{"compound": "Al₃AsInSb₃", "space_group": "P3m1", "method": "BEEF-vdW", "average volume per atom [Å^3/atom]": 30.3}